Computed values

crystal  space group  theory  remark  result
trigonal NaNiIO6  P312  r2SCAN  signs depend on the cell's orientation  piezoelectric strain coefficient (d14) -0.2 pC/N; piezoelectric strain coefficient (d22) -1.8 pC/N
monoclinic BaMg2Al2N4  Cm  r2SCAN  signs depend on the cell's orientation  piezoelectric strain coefficient (d11) -0.5 pC/N; piezoelectric strain coefficient (d12) -0.2 pC/N; piezoelectric strain coefficient (d13) 0.1 pC/N; piezoelectric strain coefficient (d15) -0.6 pC/N; piezoelectric strain coefficient (d24) 0.3 pC/N; piezoelectric strain coefficient (d26) -1.9 pC/N
cubic In3AlAs4  P-43m  r2SCAN+rVV10 and r2SCAN  signs depend on the cell's orientation  piezoelectric strain coefficient (d14) -1.1 pC/N
monoclinic ZnSnSbP  Cc  r2SCAN+rVV10 and r2SCAN  signs depend on the cell's orientation  piezoelectric strain coefficient (d11) -0.9 pC/N; piezoelectric strain coefficient (d12) -0.3 pC/N; piezoelectric strain coefficient (d13) 0.1 pC/N; piezoelectric strain coefficient (d15) 1.5 pC/N; piezoelectric strain coefficient (d24) -1.4 pC/N; piezoelectric strain coefficient (d26) 1.4 pC/N
triclinic Sc4Ti3O12  P1  r2SCAN  signs depend on the cell's orientation  piezoelectric strain coefficient (d31) 0.9 pC/N; piezoelectric strain coefficient (d32) -1.1 pC/N; piezoelectric strain coefficient (d33) 2.5 pC/N; piezoelectric strain coefficient (d34) -1.8 pC/N; piezoelectric strain coefficient (d35) -1.6 pC/N; piezoelectric strain coefficient (d36) 1.9 pC/N
orthorhombic TlAgTeO3  Iba2  r2SCAN+rVV10 and r2SCAN  signs depend on the cell's orientation  piezoelectric strain coefficient (d15) 1.7 pC/N; piezoelectric strain coefficient (d24) -5.2 pC/N; piezoelectric strain coefficient (d31) 4.6 pC/N; piezoelectric strain coefficient (d32) 8.0 pC/N; piezoelectric strain coefficient (d33) -29.1 pC/N
Bi2GeO5  Cm  r2SCAN  signs depend on the cell's orientation  piezoelectric strain coefficient (d11) -21.8 pC/N; piezoelectric strain coefficient (d12) -16.0 pC/N; piezoelectric strain coefficient (d13) 40.0 pC/N; piezoelectric strain coefficient (d15) 8.4 pC/N; piezoelectric strain coefficient (d24) -184 pC/N; piezoelectric strain coefficient (d26) 21.8 pC/N
orthorhombic Y3RuO7  C2221  r2SCAN and HSE06  signs depend on the cell's orientation  piezoelectric strain coefficient (d14) -2.0 pC/N; piezoelectric strain coefficient (d25) 0.5 pC/N; piezoelectric strain coefficient (d36) -0.7 pC/N
rhombohedral LuBiO3  R3c  r2SCAN  signs depend on the cell's orientation  piezoelectric strain coefficient (d15) -137 pC/N; piezoelectric strain coefficient (d22) -57.1 pC/N; piezoelectric strain coefficient (d31) -15.1 pC/N; piezoelectric strain coefficient (d33) -19.9 pC/N
triclinic InSe3  P1  r2SCAN+rVV10 and r2SCAN  signs depend on the cell's orientation  piezoelectric strain coefficient (d11) 7.1 pC/N; piezoelectric strain coefficient (d12) -5.0 pC/N; piezoelectric strain coefficient (d13) -13.2 pC/N; piezoelectric strain coefficient (d14) -38.6 pC/N; piezoelectric strain coefficient (d15) 1.3 pC/N; piezoelectric strain coefficient (d16) -9.4 pC/N
Bi2Cu2O2TeSe  P4mm  r2SCAN  signs depend on the cell's orientation  piezoelectric strain coefficient (d15) 12.0 pC/N; piezoelectric strain coefficient (d31) 0.0 pC/N; piezoelectric strain coefficient (d33) 7.7 pC/N
triclinic Al17O21N3  P1  r2SCAN  signs depend on the cell's orientation  piezoelectric strain coefficient (d21) 0.3 pC/N; piezoelectric strain coefficient (d22) -0.6 pC/N; piezoelectric strain coefficient (d23) 0.3 pC/N; piezoelectric strain coefficient (d24) 0.1 pC/N; piezoelectric strain coefficient (d25) 0.0 pC/N; piezoelectric strain coefficient (d26) 0.1 pC/N
monoclinic CdSnAsP  Cc  r2SCAN+rVV10 and r2SCAN  signs depend on the cell's orientation  piezoelectric strain coefficient (d31) 0.3 pC/N; piezoelectric strain coefficient (d32) -0.2 pC/N; piezoelectric strain coefficient (d33) 0.0 pC/N; piezoelectric strain coefficient (d35) 0.1 pC/N
orthorhombic Mg2CdSeS2  Cmc21  r2SCAN+rVV10 and r2SCAN  signs depend on the cell's orientation  piezoelectric strain coefficient (d15) -12.7 pC/N; piezoelectric strain coefficient (d24) -12.9 pC/N; piezoelectric strain coefficient (d31) -5.1 pC/N; piezoelectric strain coefficient (d32) -5.2 pC/N; piezoelectric strain coefficient (d33) 10.9 pC/N
YAgCr2O8  I-4  r2SCAN  signs depend on the cell's orientation  piezoelectric strain coefficient (d14) -0.1 pC/N; piezoelectric strain coefficient (d15) 0.7 pC/N; piezoelectric strain coefficient (d31) 0.1 pC/N; piezoelectric strain coefficient (d36) 3.2 pC/N
monoclinic ZnAl2Se2S2  C2  r2SCAN  signs depend on the cell's orientation  piezoelectric strain coefficient (d14) -0.2 pC/N; piezoelectric strain coefficient (d16) 3.2 pC/N; piezoelectric strain coefficient (d21) 1.7 pC/N; piezoelectric strain coefficient (d22) -0.2 pC/N; piezoelectric strain coefficient (d23) -1.4 pC/N; piezoelectric strain coefficient (d25) 0.4 pC/N
triclinic BaLaNiNbO6  P1  r2SCAN+U and HSE06  signs depend on the cell's orientation  piezoelectric strain coefficient (d11) -4.4 pC/N; piezoelectric strain coefficient (d12) 3.8 pC/N; piezoelectric strain coefficient (d13) -1.5 pC/N; piezoelectric strain coefficient (d14) 0.0 pC/N; piezoelectric strain coefficient (d15) -3.0 pC/N; piezoelectric strain coefficient (d16) 1.4 pC/N
monoclinic Ag2GeS3  Cc  r2SCAN  signs depend on the cell's orientation  piezoelectric strain coefficient (d11) -9.9 pC/N; piezoelectric strain coefficient (d12) 5.2 pC/N; piezoelectric strain coefficient (d13) 3.3 pC/N; piezoelectric strain coefficient (d15) -0.9 pC/N; piezoelectric strain coefficient (d24) -9.7 pC/N; piezoelectric strain coefficient (d26) 24.8 pC/N
tetragonal Ag2BeGeO4  I-4  r2SCAN  signs depend on the cell's orientation  piezoelectric strain coefficient (d14) 9.9 pC/N; piezoelectric strain coefficient (d15) 3.4 pC/N; piezoelectric strain coefficient (d31) 4.0 pC/N; piezoelectric strain coefficient (d36) 1.6 pC/N
rhombohedral MgNiAl4O8  R3m  r2SCAN+U and HSE06  signs depend on the cell's orientation  piezoelectric strain coefficient (d15) -1.7 pC/N; piezoelectric strain coefficient (d22) 0.8 pC/N; piezoelectric strain coefficient (d31) -0.5 pC/N; piezoelectric strain coefficient (d33) 1.3 pC/N
MgZn4Te5  P3m1  r2SCAN+rVV10 and r2SCAN  signs depend on the cell's orientation  piezoelectric strain coefficient (d15) -3.2 pC/N; piezoelectric strain coefficient (d22) 1.1 pC/N; piezoelectric strain coefficient (d31) -0.2 pC/N; piezoelectric strain coefficient (d33) -0.3 pC/N
monoclinic TlNb2PS10  Pc  r2SCAN+rVV10 and r2SCAN  signs depend on the cell's orientation  piezoelectric strain coefficient (d31) 4.3 pC/N; piezoelectric strain coefficient (d32) -2.2 pC/N; piezoelectric strain coefficient (d33) 2.5 pC/N; piezoelectric strain coefficient (d35) 0.6 pC/N
hexagonal AgCuSc2O4  P-6m2  r2SCAN  signs depend on the cell's orientation  piezoelectric strain coefficient (d22) -0.2 pC/N
rhombohedral BiNi2ScO6  R3  r2SCAN+U and HSE06  signs depend on the cell's orientation  piezoelectric strain coefficient (d11) -0.2 pC/N; piezoelectric strain coefficient (d14) -0.5 pC/N; piezoelectric strain coefficient (d15) -3.4 pC/N; piezoelectric strain coefficient (d22) -1.3 pC/N; piezoelectric strain coefficient (d31) -0.5 pC/N; piezoelectric strain coefficient (d33) 3.5 pC/N
triclinic InPSeS3  P1  r2SCAN+rVV10 and r2SCAN  signs depend on the cell's orientation  piezoelectric strain coefficient (d21) 0.9 pC/N; piezoelectric strain coefficient (d22) 1.4 pC/N; piezoelectric strain coefficient (d23) -0.3 pC/N; piezoelectric strain coefficient (d24) 3.8 pC/N; piezoelectric strain coefficient (d25) -1.2 pC/N; piezoelectric strain coefficient (d26) 1.0 pC/N
orthorhombic CdBeSe2  Pna21  r2SCAN  signs depend on the cell's orientation  piezoelectric strain coefficient (d15) 4.6 pC/N; piezoelectric strain coefficient (d24) 2.6 pC/N; piezoelectric strain coefficient (d31) 0.9 pC/N; piezoelectric strain coefficient (d32) 1.4 pC/N; piezoelectric strain coefficient (d33) -1.7 pC/N
tetragonal Cu2MnHfS4  I-42m  r2SCAN and PBEsol+U  signs depend on the cell's orientation  piezoelectric strain coefficient (d14) 4.9 pC/N; piezoelectric strain coefficient (d36) 4.6 pC/N
formicaite (C2H2CaO4)  -  r2SCAN+rVV10 and r2SCAN  signs depend on the cell's orientation  piezoelectric strain coefficient (d14) -4.4 pC/N
tetragonal Ba2Ca2BiAsO  I4mm  r2SCAN+rVV10 and r2SCAN  signs depend on the cell's orientation  piezoelectric strain coefficient (d15) 1.1 pC/N; piezoelectric strain coefficient (d31) -3.2 pC/N; piezoelectric strain coefficient (d33) 7.6 pC/N
tetragonal MgIn2SnAs4  I-42m  r2SCAN+rVV10 and r2SCAN  signs depend on the cell's orientation  piezoelectric strain coefficient (d14) 0.3 pC/N; piezoelectric strain coefficient (d36) 0.1 pC/N
triclinic ZnCr2VO6  P1  r2SCAN+U and HSE06  signs depend on the cell's orientation  piezoelectric strain coefficient (d21) -2.1 pC/N; piezoelectric strain coefficient (d22) 3.3 pC/N; piezoelectric strain coefficient (d23) -0.5 pC/N; piezoelectric strain coefficient (d24) -7.2 pC/N; piezoelectric strain coefficient (d25) 0.9 pC/N; piezoelectric strain coefficient (d26) -3.4 pC/N
monoclinic Sr4BiO7  P21  r2SCAN and HSE06  signs depend on the cell's orientation  piezoelectric strain coefficient (d14) -3.7 pC/N; piezoelectric strain coefficient (d16) 5.2 pC/N; piezoelectric strain coefficient (d21) -1.3 pC/N; piezoelectric strain coefficient (d22) -1.9 pC/N; piezoelectric strain coefficient (d23) 0.8 pC/N; piezoelectric strain coefficient (d25) -0.1 pC/N